Task: estimate the ωB97M-V/SMD//B3LYP-D4 result for the fourth transition state in the aqueous cleavage of the Si-N bond of Si(NHSiH3)2F-NHSiH3 (a cluster model of silicon nitride) by water (helped by NH4⁺) (3 further explicit waters, etchant at 1 mol/L, associative path; at this point: Si-N breaks).
Answer: Wiberg index of the scissile Si–N bond to the leaving group 0.16, partial charge on the central Si from IAO population analysis 1.84 e and partial charge on the leaving nitrogen from intrinsic atomic orbital analysis -0.99 e

Q: What does ωB97M-V/SMD//B3LYP-D4 give for the first transition state in the aqueous cleavage of the Si-N bond of Si(NHSiH3)(NH2)2-NHSiH3 (a cluster model of silicon nitride) by OH⁻ (3 further explicit waters, etchant at 1 mol/L, associative path; at this point: Si-O forms)?
A: The Wiberg index of the scissile Si–N bond to the leaving group is 0.75, the partial charge on the central Si from IAO population analysis is 1.71 e, the partial charge on the leaving nitrogen from intrinsic atomic orbital analysis is -1.18 e and the bond order (Wiberg) of the nascent Si–O bond is 0.16.

Q: What does ωB97M-V/SMD//B3LYP-D4 give for the second intermediate in the aqueous cleavage of the Si-N bond of Si(CH3)2(NH2)-NHSiH3 (a cluster model of SiCN) by HF with H3O⁺ (3 further explicit waters, etchant at 1 mol/L, its parts already together, associative path; at this point: adduct)?
A: The Wiberg index of the scissile Si–N bond to the leaving group is 0.41, the partial charge on the central Si from IAO population analysis is 1.64 e, the partial charge on the leaving nitrogen from intrinsic atomic orbital analysis is -0.94 e and the Wiberg bond index (WBI) for the new Si-F bond is 0.57.

Q: What does ωB97M-V/SMD//B3LYP-D4 give for the first transition state in the aqueous cleavage of the Si-N bond of Si(NHSiH3)3-NH2 (a cluster model of silicon nitride) by H2O2 (keeping its O-O bond) (3 further explicit waters, etchant at 1 mol/L, associative path; at this point: Si-O forms)?
A: The Wiberg index of the scissile Si–N bond to the leaving group is 0.56, the partial charge on the central Si from IAO population analysis is 1.74 e, the partial charge on the leaving nitrogen from intrinsic atomic orbital analysis is -0.79 e and the bond order (Wiberg) of the nascent Si–O bond is 0.14.